peroxide center from intrinsic hole trapping (q = +2) in InGaZnO$_{4}$ quenched to the amorphous state at 270 K/ps, on atoms within a few Å of an O site at the top of the valence band, originally bonded to Zn at 1.94 Å, Zn at 1.99 Å, Zn at 2.00 Å, In at 2.22 Å, Fermi level at the conduction band minimum, against the perfect film by DD-PBE0 (remark: a learned potential made the glass; not checked against measurements, and a related check on crystals missed; one site in one model) => formation energy of the defect in the +2 charge state 4.34 eV
fluorine substituting for oxygen in amorphous gallium zinc oxide with Ga:Zn = 5:1, at an O site originally bonded to Ga at 1.83 Å, Ga at 1.84 Å, Ga at 1.92 Å, Fermi level at the conduction band minimum, against ½F2 and ½O2 by HISS (remark: a learned potential made the glass; not checked against measurements; one site in one model) => formation energy of the defect in the +1 charge state 1.45 eV
vacant O site near the boundary between Al$_{2}$O$_{3}$ and Al$_{0.25}$Ga$_{0.75}$N(0001), 3.9 Å into the amorphous Al2O3 from interface 2, the N face, (000-1), of Al0.25Ga0.75N against Al2O3, at a site bonded to 4 Al, Fermi level at the VBM of Al0.25Ga0.75N, against O2 molecules by HISS (remark: one site in one model; not checked against measurements) => formation energy, charge state +1 3.21 eV, formation energy, charge state 0 7.15 eV
Al(Me-amd)(C$_{2}$H$_{5}$)* on mixed Al/Ni-terminated NiAl(110), Me-amd: N,N'-dimethylacetamidinate by optB88-vdW//rev-vdW-DF2 (remark: the same calculation in rev-vdW-DF2 missed its lab check) => formation energy referenced to solid Al and gas-phase CH$_{4}$, NH$_{3}$ and H$_{2}$ 2.84 eV